Calculated properties

Compound  System  Method  Remark  ¹⁷O quadrupole coupling C_Q (eQV_zz/h) [MHz]
reduced-density amorphous InGaZnO4 (ρ = 4.75 g cm⁻³)  O atom (bonded to 2 In and 2 Zn; 2.98 Å from the defect) at an O vacancy (charge 0; the missing O was bonded to 2 In, 1 Ga and 1 Zn; nearest metals Ga at 2.0 Å, Zn at 2.5 Å, In at 2.6 Å, In at 2.9 Å and Zn at 3.3 Å)  LAK on r2SCAN geometries  such values missed their lab check; a learned potential made the glass; the sign means little, as η is near 1  -2.44